Sc2GeSe5 [P21/c] was studied in r²SCAN+rVV10, where its volume equals 25.2 Å³ per atom.

Within r2SCAN meta-GGA, Zr3MoN6 [Pnma, #62] is found to have a volume of 13.7 Å³ per atom.

The (100) surface of Ba2TiVO6 [I4_1/amd, #141] was studied in r2SCAN meta-GGA, where its surface energy equals 1.13 J/m².

Within r2SCAN meta-GGA, CaNF [P-1] is found to have a calculated least direct gap of 1.27 eV.

Within r2SCAN meta-GGA, Sr2LaScO5 [P21212] is found to have a density of 5.23 g/cm³, an energy above competing phases of 41 meV/atom and a cohesive energy of 6.27 eV/atom.

Within r2SCAN meta-GGA, the (0001) surface of Hf2ZrNi9 [P63/mmc] (no spin) is found to have a work function of 4.76 eV.

Within r2SCAN meta-GGA, W3In [Fm-3m, #225] is found to have a volume of 16.8 Å³ per atom.

In3O4 [P-1, #2] was studied in r2SCAN meta-GGA, where its density equals 7.08 g/cm³, its energy above competing phases equals 72 meV/atom, its cohesive energy equals 4.34 eV/atom and its states at Fermi level equals 0.03 per eV per atom.

Within r²SCAN+rVV10, SrI2 [Pbca, #61] is found to have a formation energy of -1.94 eV per atom. As measured, it has a formation enthalpy of -566.7 kJ/mol (298 K).

Fe2Ga4Al [P4/mbm, #127] was studied in r2SCAN meta-GGA, where its shear modulus equals 53 GPa and its Young's modulus equals 136 GPa.

YCo [I4_1/amd, #141] was studied in r²SCAN, by a search for non-collinear orders, where its net moment with spins free to turn equals 0.00 μB per formula unit.

SrTiF6 [R-3m] was studied in AFQMC on cohesion (against r²SCAN), where its correction by AFQMC to the cohesive energy equals -0.13 eV per atom.

CrMnAsF [Pmmn, #59] was studied in r²SCAN+rVV10, where its density equals 5.19 g/cm³, its energy above competing phases equals 185 meV/atom, its cohesive energy equals 3.92 eV/atom and its states at Fermi level equals 0.31 per eV per atom.

PSe2 [P2_1, #4] was studied in r²SCAN+rVV10, where its net magnetic moment equals 0.00 μB per atom.

Within r²SCAN+U, Cr2O3 [R-3c, #167] is found to have a bulk modulus of 233 GPa. In the lab, it shows a bulk modulus of 232.2 GPa (α-Al2O3 type (trigonal), single crystal, 293 K, isothermal, Hill average, ultrasonic pulse).

Within r²SCAN+rVV10, Y2Rh3AuCd2 [P-4m2, #115] is found to have a volume of 18.3 Å³ per atom.

Ca3ZnO [Pm-3m, #221] was studied in r2SCAN meta-GGA, where its formation energy equals -1.33 eV per atom.

Within HSE06 hybrid DFT, Mn2O2(BO3) [Cmcm, #63] is found to have a volume of 9.7 Å³ per atom.

Within r2SCAN meta-GGA, Nb5Si2 [P4_2/nmc, #137] is found to have a net magnetic moment of 0.00 μB per atom.

Zn3Be3Se4S2 [I-42d, #122] was studied in HSE06 hybrid DFT, where its calculated band gap equals 3.71 eV.

Within HSE06 hybrid DFT, Rb2CrSe2 [Immm, #71] is found to have a calculated band gap of 2.54 eV.

Within r2SCAN meta-GGA, Mg2MnRuN4 [I-4, #82] is found to have a net magnetic moment of 0.38 μB per atom.

Cs3MgInSn3 [Pmn2_1, #31] was studied in HSE06 hybrid DFT, where its calculated band gap equals 0.78 eV.

Within r2SCAN meta-GGA, BaSnGe [P-3m1, #164] is found to have a net magnetic moment of 0.00 μB per atom.